Computed values

In<sub>4</sub>As<sub>3</sub>Sb (space group P-4m2) was studied in Hartree-Fock, where its computed band gap equals 5.65 eV.
La<sub>3</sub>RuSn (space group Pm-3m) (under 2 GPa pressure) was studied in SCAN, where its volume equals 30.7 Å³/atom.